formula & system & method & remark & result \\
\hline
Si(001)–SiO2 interface & N on Si's site with added H (charge 0; 3.5 Å into the Si from the interface; nearest its centre are H at 1.1 Å, N at 1.1 Å and Si at 2.1 Å) in a stack & PBEsol on HSE06 geometries & atoms' shifts narrowly missed their lab check; one small model of the interface & defect-induced Si 2p BE shift in the initial-state approximation (one atom, 3.9 Å from the defect center) -0.10 eV; defect-induced Si 2p BE shift in the initial-state approximation (one atom, 4.1 Å from the defect center) -0.09 eV; defect-induced chemical shift of the silicon 2p binding energy (initial state, one atom, lower-valued of 2 environments at 4.2 Å from the defect centre) -0.11 eV; defect-induced ΔE_B(Si 2p) (initial state, one atom 4.2 Å from the defect center, higher of 2 distinct values there) 0.00 eV; defect-induced Si 2p BE shift in the initial-state approximation (one atom, 4.3 Å from the defect center) -0.15 eV \\
4H-SiC/SiO2 heterostructure formed on the polar faces (model no. 2) & Si dangling bond (backed by three C) with added F (charge 0; 0.1 Å into the 4H-SiC from the interface at the Si face (0001) of 4H-SiC; nearest its centre are Si at 0.8 Å, F at 0.8 Å and C at 2.2 Å) in a stack & PBEsol on HSE06 geometries & atoms' shifts narrowly missed their lab check; one small model of the interface & defect-induced Si 2p BE shift in the initial-state approximation (one atom, 3.6 Å from the defect center) 0.02 eV; mean defect-induced chemical shift of the silicon 2p binding energy (initial state, 2 atoms at 3.7 Å from the defect centre) 0.06 eV; defect-induced C 1s BE shift in the initial-state approximation (one atom, 3.8 Å from the defect center) 0.05 eV \\
SiO2 on Si0.75Ge0.25(110) strained to Si & Si vacancy (charge -1; spin moment 1 μB; 4.5 Å into the Si0.75Ge0.25 from the interface; nearest its centre are Si at 2.0 Å, Ge at 2.0 Å and Si at 2.3 Å) in a stack & PBEsol on HSE06 geometries & atoms' shifts narrowly missed their lab check; one small model of the interface & initial-state Si 2p binding-energy shift caused by the defect (mean over 2 atoms 3.9 Å from the defect's centre, the highest in value of 3 sorts there) -0.26 eV; defect-induced Ge 2p BE shift in the initial-state approximation (one atom, 3.9 Å from the defect center) -0.25 eV; defect-induced Si 2p BE shift in the initial-state approximation (one atom, 4.0 Å from the defect center) -0.37 eV; defect-induced Si 2p BE shift in the initial-state approximation (one atom, 4.2 Å from the defect center) -0.34 eV \\